## NbVS<sub>4</sub> [C2/m, No. 12]
EV93 results
theoretical bandgap energy: 0.0 eV

## TaW2ReSe8 [Pmm2]
PBEsol+SOC results
theoretical bandgap energy: 0.0 eV

## CaLa<sub>4</sub>Zn<sub>5</sub> (1 1 0) [P4/mmm, No. 123], t<sub>film</sub> = 10.4 Å
HSE results
theoretical bandgap energy: 0.0 eV

## Sc4Pt2AuAg [R-3m], (11-20) surface, 11.7 Å film
HSE results
theoretical bandgap energy: 0.0 eV

## MnNi4Ge [C2/m]
r²SCAN results
theoretical bandgap energy: 0.0 eV

## In4AlP2Sb3 [C2], (100) surface, 9.7 Å film
GGA-PBEsol results
theoretical bandgap energy: 0.8 eV

## HfTi<sub>2</sub>Al<sub>4</sub> (1 0 1) [I4/mmm, No. 139], t<sub>film</sub> = 12.4 Å
HSE results
theoretical bandgap energy: 0.0 eV

## Pt<sub>4</sub>AgZn<sub>5</sub> (1 1 0) [P4/mmm, No. 123], t<sub>film</sub> = 8.0 Å
DFT-LDA results
theoretical bandgap energy: 0.0 eV